{"compound": "Zn5S3Te2", "space_group": "R3m", "method": "Stillinger-Weber (force field)", "lowest ω_opt(Γ) (< 0 if imaginary) [cm-1]": 43.91}
{"compound": "Pb-Sn-Bi compound PbSnBi2", "space_group": "P3m1, no. 156", "system": "(0001)-plane biaxial strain: +0.75%", "method": "LDA", "remark": "doubtful", "mean carrier speed at the Fermi energy [10⁵ m/s]": 5.559}